interstitial O in a stack of amorphous SiO2 between Pt(111) electrodes, 2.0 Å from the electrode's outer plane at interface 1, 9.9×10¹³ per cm² / LAK (remark: one site in one model; run without spin; not checked against measurements) / defect formation energy at the electrode Fermi level, referenced to O2 molecules -1.59 eV
pristine Ru(0001) compared to a-SiO2 with a surface OH density of 4.1 per nm², initial uptake of (1-ethyl-1,4-cyclohexadiene)(ethylbenzene)ruthenium after the inhibitor 3-hexyne (100 Pa; a full layer wherever it stays), precursor at 10 Pa / transition-state theory on optB88-vdW//r2SCAN+rVV10 (no better than guessing on published processes) (remark: r2SCAN+rVV10 missed its lab check on sticking probabilities; first steps on ideal surfaces, not a film's selectivity; one patch of a glass that a learned potential made; the reference surface relaxed to a lower form; the slab has a lower form; this approach missed its lab check on selectivity; uptake on Ru(0001) is rough; uptake on SiO2 is rough) / log10 of the Ru(0001)/SiO2 uptake rate ratio at 150 °C -87.8
pentatitanium trisilicide (#193), O_i center, most stable site, O next to 6 Ti, O taken from O2 gas / PBEsol on rescaled r2SCAN geometries (remark: not checked against measurements) / energy of solution ΔE_sol (ZPE not included) -5.70 eV / zero-point-corrected dissolution energy (zero-point term from r²SCAN) -5.68 eV
wet-etch step in which H3PO4 in water breaks the Si-O bond of the SiO2 cluster model SiF3-OSi(OH)F2, 3 further explicit waters, etchant at 1 mol/L, an alternative to the lowest path found, associative path / ωB97M-V/SMD//B3LYP-D4 (remark: this method missed its lab check; the vibrations don't confirm a saddle) / overall free-energy barrier ΔG‡ (25 °C, largest climb from the reactants or any earlier minimum) 59.0 kJ mol⁻¹
reaction Ir(Me-amd)(CO)* → Ir(Me-amd)* + CO* on Al/Ir-terminated IrAl(110), Me-amd: N,N'-dimethylacetamidinate / rev-vdW-DF2 (remark: this method puts whole depositions too far uphill) / reaction energy E_rxn, non-interacting separate adsorbates 0.47 eV
MoO2 adsorbed on the Mo(110) surface / rev-vdW-DF2 (remark: this method missed its lab check on binding energies; some starts fell apart, so it may be short-lived) / harmonic free energy of adsorption at 10 Pa and 200 °C -4.90 eV / harmonic free energy of adsorption at 10 Pa and 300 °C -4.61 eV / harmonic free energy of adsorption at 10 Pa and 400 °C -4.32 eV
beta-Si3N4 (P63/m), Au on Si's site, charge -3, Au relaxed off the site, no free-carrier scattering, 1e20 defects/cm³ / r2SCAN + T-matrix and Boltzmann transport (remark: this method missed its lab check on dopants that give free carriers; the defect's scattering is probably a little low; this method makes the pure crystal's conductivity far too high) / mean defect-induced phonon scattering rate at 2 THz 420 ns⁻¹ / mean defect-induced phonon scattering rate at 3 THz 350 ns⁻¹ / mean defect-induced phonon scattering rate at 4 THz 130 ns⁻¹ / mean defect-induced phonon scattering rate at 6 THz 210 ns⁻¹ / mean defect-induced phonon scattering rate at 8 THz 240 ns⁻¹ / mean defect-induced phonon scattering rate at 12 THz 220 ns⁻¹
amorphous indium gallium zinc oxide with an atomic ratio of In:Ga:Zn = 3:1:2, O atom (bonded to 2 In and 1 Zn; to 3 In and 1 Zn without the defect; 2.61 Å from the defect) at an O vacancy holding two H (charge 0; as two H on metals; the missing O was bonded to 2 In and 1 Ga; nearest metals Ga at 1.8 Å, In at 2.1 Å, In at 2.4 Å, Ga at 3.4 Å and Zn at 3.5 Å) / DFT-r2SCAN (remark: not checked against measurements; a learned potential made the glass; with the core hole its sign may differ) / O 1s binding energy shift in the initial-state approximation, relative to the O mean in the pristine film -0.77 eV / O 1s BE shift (initial state only, same atom, defective minus pristine) -0.07 eV
aqueous cleavage of the Si-O bond of Si(OH)3-OH by NH2OH (by its O), 3 further explicit waters, etchant at 1 mol/L, associative path / DLPNO-CCSD(T)/CBS//B3LYP-D4 plus ωB97M-V/SMD solvation (remark: this method missed its lab check) / complexation free energy at 25 °C (reactant complex minus separated reactants) 26.4 kJ mol⁻¹ / ΔG of TS1 for Si-O bond formation at 25 °C with respect to the separate reactants 54.2 kJ mol⁻¹ / Gibbs free energy at 25 °C of adduct intermediate Int1 referenced to the infinitely separated reactants 41.0 kJ mol⁻¹ / ΔG(separated reactants → TS2) at 25 °C (H transfer) 78.6 kJ mol⁻¹ / ΔG(IM2) relative to isolated reactants (adduct, T = 25 °C) 72.3 kJ mol⁻¹ / free energy of the product complex with respect to the isolated reactants at 25 °C 28.3 kJ mol⁻¹
the gas-phase ligand exchange TiCpCl3 + BH3 → TiHCpCl2 + BH2Cl / r2SCAN-D4//ωB97X-D3(BJ) (remark: not checked against measurements) / heat of reaction ΔH at 298 K 60.6 kJ mol⁻¹
Nb(110) + 4.9 Cl nm⁻² (terrace), etch step *NbO + *Cl → NbOCl(g) (the Nb is an adatom, and takes Cl from the terrace), 1.23 nm² cell / r2SCAN+rVV10 (remark: the open-shell product is less sure) / zero-point correction to the reaction energy to the separated products -0.04 eV
boron-doped wurtzite GaN (8.33% of cation sites), (0001) film at +3% biaxial strain, one quasi-random Ga44B4N48 cell, uniform polarization reversal through the layered hexagonal structure / DFT-r2SCAN (remark: not checked against measurements) / barrier height for polarization switching 381.6 meV per formula unit / ΔE between final and initial polarization states, E_final − E_initial, with dopants kept on their original sites -0.1 meV per formula unit
gas-phase dissociative ionization e⁻ + BCl2(dmp) → BCl(dmp) + Cl⁺ + 2 e⁻, dmp: 3-dimethylaminopropyl / ωB97M-V//ωB97X-D3(BJ) (remark: not checked against measurements) / thermodynamic threshold (T = 0 K) 18.17 eV
the product complex of the gas-phase protolysis Ti(N(CH3)2)4 + N2H4 → Ti(N(CH3)2)3(NH2NH) + HN(CH3)2, singlet / PW6B95-D3(BJ)//ωB97X-D3(BJ) (remark: not checked against measurements) / enthalpy at 298 K with respect to the infinitely separated reactants -42.8 kJ mol⁻¹
wurtzite AlN co-doped with In (12.5% of cation sites) and La (12.5% of cation sites), stress-free, one quasi-random Al36In6La6N48 cell / r2SCAN+rVV10 (remark: this method missed its lab check) / ε_∞,⊥ 5.23 / ion-clamped dielectric constant parallel to c 5.38
m-ZrO2(-111) hydroxylated with 4.5 bridging OH nm⁻², reaction O-H* + HfCp(NMe2)3 → O-Hf(C5H5)(NMe2)2* + HNMe2 (HfCp(NMe2)3 = (cyclopentadienyl)tris(dimethylamido)hafnium), 1.33 nm² cell, gas at 10 Pa / transition-state theory on r2SCAN+rVV10 (remark: this method missed its lab check on sticking probabilities; a lower, reacted state exists; includes a rearrangement of the surface) / lg(r_net / s⁻¹) per site, competing pathways excluded, T = 150 °C 4.1 / lg(r_net / s⁻¹) per site, competing pathways excluded, T = 250 °C 4.1 / lg(r_net / s⁻¹) per site, competing pathways excluded, T = 350 °C 3.6 / lg(r_net / s⁻¹) per site, competing pathways excluded, T = 450 °C 2.5
amorphous indium gallium zinc oxide with an atomic ratio of In:Ga:Zn = 5:1:3, O atom (bonded to 3 In and 1 Zn; 3.73 Å from the defect) at interstitial H (charge -1; as a hydroxyl; nearest metals Zn at 2.6 Å, In at 2.6 Å, Zn at 3.0 Å, In at 3.0 Å and In at 3.2 Å) / DFT-r2SCAN (remark: not checked against measurements; a learned potential made the glass; it may ionize in a larger cell; metals trap two of the electrons, and in HSE06 such forms are almost never as stable as charge +1; includes a lasting rearrangement of the glass; without the cell's charged background, about 0.2 eV higher per unit of positive charge; with the core hole its sign may differ) / O 1s binding energy shift in the initial-state approximation, relative to the O mean in the pristine film 0.19 eV / O 1s BE shift (initial state only, same atom, defective minus pristine) 0.30 eV
Al2SiO5 glass, one H2 molecule, at one cell's bottleneck, in a ring of 4 Al, 4 Si and 8 O atoms, centred 1.62 Å from the nearest atom of the undisturbed glass, closest contact H to O 1.94 Å, at the transition state / r2SCAN+rVV10 (remark: a learned potential made the glass) / net Bader charge on the molecule -0.02 e / molecular bond length 0.734 Å / Δr_max of the host atoms 0.64 Å / strain energy E_strain of the host glass 0.53 eV
hydroxylated anatase TiO2(001) with 4.7 terminal OH/nm², reaction O-Ti(OiPr)3* + H2O → O-Ti(OH)(OiPr)2* + iPrOH (co-reactant's ligand exchange; following O-H* + Ti(OiPr)4 → O-Ti(OiPr)3* + iPrOH; the grafted Ti is bonded to one O and one OH of the surface), 1.28 nm² cell / r2SCAN+rVV10 (remark: other bonds change too) / ZPE correction to the reaction energy, separated reactants → separated products 0.07 eV
tetragonal HfO2 in P42/nmc with Sc at 6.25% of the cation sites, compensating O vacancies at 1.56% and non-compensating O vacancies at 3.12% of the O sites, stress-free, one quasi-random Hf30Sc2O61 cell / r2SCAN+rVV10 (remark: the tetragonal cell is distorted, and is tetragonal only on average) / mean Born dynamical charge of Sc 3.50 e / mean Born dynamical charge of Hf 5.11 e / mean Born dynamical charge of O -2.63 e
gaseous MoO2Me, name: methyldioxomolybdenum / ωB97M-V//ωB97X-D3(BJ) / contribution of molybdenum 4d atomic orbitals to the molecular orbital that loses an electron on vertical ionization 58 % / contribution of oxygen 2p atomic orbitals to the molecular orbital that loses an electron on vertical ionization 19 % / contribution of molybdenum 5s atomic orbitals to the molecular orbital that loses an electron on vertical ionization 16 % / ionized-orbital character not attributable to occupied free-atom shells (vertical ionization) 6 % / RMS radius of the orbital vacated by vertical ionization 1.4 Å
vacuum-separated Hf0.5Zr0.5O2 (001) slab containing 3 cation planes and constructed from the non-centrosymmetric orthorhombic structure (space group Pca2_1), polar axis c, Hf and Zr in alternate planes, 1×2 cell, with 1 × (O²⁻ added on the positive face and O²⁻ taken off on the negative face) per 53 Å² cell, faces named by its polarization as cut / r2SCAN on r2SCAN+rVV10 geometries (remark: not checked against measurements; the film left that phase as it relaxed, and what it became depends on the search) / slab energy in excess of the bulk crystal divided by the total area of both surfaces 1.485 J m⁻² / energy above the bulk monoclinic (P21/c) polymorph 872.6 meV per cation / E(film with charges on its faces) − E(bare film), per charge pair -5.373 eV / electron potential energy in vacuum outside the positive polar surface minus that outside the negative one 0.44 eV
a-InGaZnO4 (cooled at 270 K/ps) with interstitial H / DFT-r2SCAN (remark: a learned potential made the glass; the activation energy is too high, to judge by measurements) / σ_Em,LR over samples, from the deepest site, q = +1 0.17 eV
Al(CH3)Cl2(a) → AlCl2(a) + CH3(a), CoAl(110), Al/Co termination / r2SCAN+rVV10//rev-vdW-DF2 (remark: this method puts whole depositions too far uphill; the slab's lower magnetic state isn't used) / reaction energy E_rxn, non-interacting separate adsorbates -0.64 eV
sinoite (disilicon dinitride oxide), Vac_Si center, net spin 0 μB at charge -2 and 1 μB at charge -3, in a metastable form at charge -2 / HSE06 + one-dimensional multiphonon theory (remark: a lower electronic state was found; the carrier changes its orbital on the way; one vibration describes it poorly; from an extrapolated curve; the repulsion is overstated; such values missed their lab check badly, and real capture can be far faster) / electron capture cross-section σ_n at 300 K via direct multiphonon emission, defect charge q = -2 before capture 2.8e-24 cm² / electron capture cross-section σ_n at 450 K via direct multiphonon emission, defect charge q = -2 before capture 3.8e-23 cm² / electron capture coefficient C_n at 300 K by direct multiphonon capture, initial charge state -2 4.8e-17 cm³/s / apparent activation energy for thermally activated electron capture, from σ_n(T) near 300 K, capture at charge -2 0.18 eV
clean Cu(111), reaction C5H4N* + H2O → pyridine + OH* at a full inhibitor layer of pyridine (bound by pyridine → C5H4N* + ½ H2; 4.7 per nm²), 1.48 nm² cell, gas at 10 Pa / transition-state theory on optB88-vdW//r2SCAN+rVV10 (remark: r2SCAN+rVV10 missed its lab check on layers' densities and losses; a higher saddle may lie on the way) / Arrhenius activation energy referenced to the adsorbed state at 250 °C 0.87 eV / log10 of the rate constant from the adsorbed state in s⁻¹ at 250 °C 2.8 / log10 of the rate constant of the reverse reaction in s⁻¹ at 250 °C 1.9 / log10 of the reactive sticking coefficient at 250 °C -10.0
BaIrGe3 (#107), r2SCAN structure / LAK / ⟨v_F⟩ 6.61 ×10⁵ m/s
thermal ALD of Al3Sc on Al/Sc-terminated Al3Sc(111) from Sc(MeCp)3, then Al(CH3CH(CH2)CH3)3, doses: 10 Pa for 2 s then 100 Pa for 10 s, with 5 s purges / a mean-field microkinetic model on rev-vdW-DF2 (worse than guessing on published processes) (remark: this model missed its lab check; growth from the precursor alone may be false; the precursor already loosens a ligand as it lands; the model has no sink for the precursor's carbon, so any that stays limits growth; the cycles deposit an excess of the co-reactant's metal, with solid C favoured; the co-reactant alone keeps depositing its own metal) / net Al growth per cycle at 200 °C 210 atoms/nm² / net Sc growth per cycle at 200 °C 0.00 atoms/nm² / net Al growth per cycle at 300 °C 1600 atoms/nm² / net Sc growth per cycle at 300 °C 0.00 atoms/nm²
one Mo atom on a free-standing GaSe monolayer missing one Se atom from its upper face / rev-vdW-DF2 on r2SCAN+rVV10 geometries (remark: the same calculation in r2SCAN+rVV10 missed its lab check) / binding energy at the most stable site, relative to the free atom (positive = bound) 5.43 eV / ΔE at the most stable site, relative to an adatom on the defect-free sheet -4.56 eV
monoclinic (P21/c) HfO2 with Mg on 6.25% of the cation sites and compensating vacancies on 3.12% of the O sites, clamped to the polar phase's (001) plane at +2% biaxial strain, in its own lowest orientation, one quasi-random Hf30Mg2O62 cell / DFT (LDA) (remark: not checked against measurements) / shortest cell edge in the pseudocubic setting 5.063 Å / intermediate-length cell edge in the pseudocubic setting 5.082 Å / length of the longest pseudocubic cell edge 5.259 Å
Σ31 (7-32)[11-2] symmetric tilt grain boundary in bcc Ta / RPBE (remark: the same calculation in r2SCAN missed its lab check) / grain boundary energy per unit area 1.193 J m⁻²
gallium(III) arsenide, P_As center, neutral, 1e20 defects/cm³, 300 K, relaxation-time approximation / HSE06 (partly with r2SCAN force constants) + T-matrix and Boltzmann transport (remark: the same calculation in r2SCAN missed its lab check) / upper cutoff frequency for 50% of the cumulative phonon thermal conductivity 1.7 THz / phonon mean free path ℓ at which the normalised accumulated κ is 50% 240 nm